Simulation summary

EV93 predicts that the Rh2CoCu2Al5(010) surface (space group Amm2) (film thickness 6.3 Å) has an electronic DOS in a window of about ±0.2 eV centered on the Fermi energy of 0.419 states/eV per atom, a spin polarization near the Fermi level of 3.17 % and a maximum spin magnetic moment on a single atom of 0.475 μ_B.
r2SCAN+rVV10 gives Se_Ta in beta-TaNO (space group P21/c) (1 of 8 replaced) a net spin magnetization integrated over the cell of 1 μ_B and a maximum spin magnetic moment on a single atom of 0.502 μ_B.
DFT (LDA) predicts that neutral V_Cs in Cs2LiCoC6N6 (space group Fm-3m) (32-atom cell, μ_i = μ_i(pure element)) (remark: doubtful: it includes the strain energy of another functional's geometry) has a defect formation energy of 5.77 eV.
hybrid DFT (HSE06) predicts that the Li2RuSnO6(100) surface (space group Pnn2) (film thickness 7.4 Å) has an electronic DOS in a window of about ±0.2 eV centered on the Fermi energy of 0.075 states/eV per atom, a spin polarization near the Fermi level of -100 % and a maximum spin magnetic moment on a single atom of 1.860 μ_B.
r2SCAN+rVV10 gives Zn_Pd (site 4 of 5) in MnPd14Cu (space group P4/mmm) (1 of 28 replaced) a substitution energy E_sub of -1.13 eV.
DFT-PBEsol gives Yb5Ag3 (space group Fmmm) a unit cell dimension a of 10.85 Å, a length of lattice vector b of 10.87 Å and a c of 14.18 Å.
DFT (r2SCAN) gives a (100)-oriented slab of CaBi2F8 (≈8-Å-thick layer with the outermost F substituted by H, indices in the ordered crystal's lattice basis) a calculated lowest direct bandgap of 3.732 eV.
GW (G0W0@r2SCAN) gives Cs6TeSO8F2 (space group F-43m) a calculated energy gap of 5.93 eV.